First-principles data

HSE06 on r2SCAN+rVV10 geometries predicts that a free-standing (100) slab of polar orthorhombic (Pca21) Hf0.5Zr0.5O2 with 6 cation layers (polar axis c, alternate Hf and Zr planes, termination 1 × (3 O → 2 N) on each side per 26 Å² cell) (remark: not checked against measurements; the bare film is only metastable) has an oxygen-to-nitrogen exchange reaction energy of the bare film with NH3, evolving H2O, per 3 O replaced by 2 N (negative when favoured) of 4.879 eV and an ionisation energy change ΔIE from the bare film (bulk band-edge reference, two-face average) of 0.22 eV.